Simulation summary

crystal & space group & theory & remark & energy of mixing from TiRh4Zn2Ga and TiRh4In2Ga in the P4/mmm structure [meV/atom] \\
\hline
Ga$_{2}$In$_{3}$Rh$_{8}$Ti$_{2}$Zn & I4/mmm & SG4 & doubtful: it includes the strain energy of another functional's geometry & -4.649 \\